First-principles data

Formula	System	Theory	Calculated minimum direct energy gap [eV]	experimental value
chalcopyrite silver aluminum ditelluride	-1.5% uniaxial strain along [100]	HSE06	2.125	unstrained AgAlTe2 (chalcopyrite, I-42d): band gap = 2.2 eV